First-principles data

formula & symmetry & functional & calculated absorption threshold measured from the band-gap energy [eV] & direct optical absorption onset E_onset at 10 μm⁻¹ [eV] & α_direct at λ = 589 nm [per μm] & η_max of an ideal 0.5 μm thick solar cell (direct transitions only) [%] \\
\hline
BiICl4 & C2/c & r2SCAN shifted to the HSE06 gap+SOC & 0.07 & 3.50 & 0.00 & 10.3 \\
SrLaAgSe2S & Cmcm & r2SCAN+rVV10 shifted to the HSE06 gap & 0.54 & 3.38 & 0.00 & 5.4 \\